ωB97M(2)//PBE0-D3(BJ) predicts that the gas-phase reaction Ga(NHtBu)3 → Ga(NH2)(NHtBu)2 + Me2C=CH2 (remark: not checked against measurements) has a one-step enthalpy of the transition state relative to the reactants at 298 K of 274.9 kJ mol⁻¹.